DFT results

| crystal | symmetry | case | functional | remark | smallest-magnitude principal value of the ⁶⁷Zn hyperfine tensor [MHz] | intermediate-magnitude principal value of the ⁶⁷Zn hyperfine tensor [MHz] | ⁶⁷Zn HFC tensor eigenvalue of greatest magnitude [MHz] |
|---|---|---|---|---|---|---|---|
| wurtzite ZnO | P63mc | Al on Zn's site next to Cu on Zn's site, charge +1, spin 1/2, about Cs symmetry, nucleus: Zn with 4 O at 1.96 to 1.97 Å, 3.28 Å from the atom with the most spin, mean of 2 alike | HSE06 | the isotropic part lacks core polarization | -0.90 | -1.38 | -1.48 |